{"compound": "aniline adsorbed on Si(100)-(2×1), with one H on each dimer atom", "system": "molecularly adsorbed at 0.85 per nm²", "method": "HSE06-D3//r2SCAN+rVV10", "remark": "not checked against measurements", "adsorption energy, negative when adsorption is favourable [eV]": -0.45}